First-principles data

r2SCAN predicts that NaSr2(SO4)(SeO4)(OH) in #152 has a cell volume per atom of 13.5 A^3/atom. r2SCAN gives Sc3Mg6ReAg8Sn9 in #44 a calculated density of 6.49 g cm⁻³, a cohesive energy of 3.23 eV/atom and an electronic DOS g(EF) of 0.457 per eV per atom.